Computed values

Calculations on interstitial F in VN [P-6m2] (under 1 bar of F2, if no compound forms) with PBEsol on rescaled r2SCAN geometries (remark: not checked against measurements) yield a log10 of the solubility in F atoms per host atom (100 °C) of -38.4, a log10 of the solubility in F atoms per host atom (400 °C) of -23.7 and a log10 of the solubility in F atoms per host atom (800 °C) of -16.8.